First-principles data

TiTa2Mo6 [P-31m] / PBEsol (remark: without LO-TO splitting) / top zone-centre optical mode 260 1/cm
Bi$_{2}$InS$_{4}$Cl [C2/m], (0 1 0) surface, film 3.9 angstroms in thickness / HSE06 / surface energy per unit area 0.14 J/m²
A15 V3Sb [Pm-3n], Pb substituting for Sb, 1 in 8 / rev-vdW-DF2 / near-Fermi-level density of states (DOS, window half-width ≈ 0.4 eV) 0.949 states/eV per atom
La4Fe2AlGaC2 [I4/mmm] / HSE06 (remark: doubtful) / average volume per atom 22.6 Å³ per atom
TiZnBi, thin film exposing the (001) face, film thickness ca. 14 Å, Miller indices {001} in the underlying tetragonal lattice, Sn substitution at the outermost Bi positions / HSE03+SOC / near-Fermi-level density of states (DOS, window half-width ≈ 0.2 eV) 0.290 states/eV per atom
copper metasilicate (CuSiO$_{3}$) [Pmma] / LDA+U (remark: not the ground state) / largest single-site spin moment (m$_{max}$) 0.694 μB
RhPdAs [P4/nmm], (100) surface, 3.9 Å film / r2SCAN / surface energy per unit area 1.27 J/m²
YGe2TaO8 [I-4] / HSE06 / a-axis lattice constant 4.859 Å / unit-cell parameter c 10.68 Å